Calculated properties

Crystal, Functional, Remark, Result
Cl adatom on a freestanding GaS monolayer, r2SCAN+rVV10, -, most stable charge with Fermi level in mid gap 0.00 e
adatom of H on the Se face on free-standing monolayer MoSSe (Janus 2H), HSE, -, most stable charge with Fermi level in mid gap 0.00 e; highest stable charge 1 e; lowest stable charge -1 e
free-standing 2H-WS2 monolayer with an Cr interstitial inside the layer, dielectric-dependent range-separated hybrid r2SCAN, -, most stable charge with Fermi level in mid gap 0.00 e; highest stable charge 1 e; lowest stable charge -1 e
chromium ad-atom on a free-standing single sheet of hexagonal BN, rev-vdW-DF2, a further charge may be stable, most stable charge with Fermi level in mid gap 0.00 e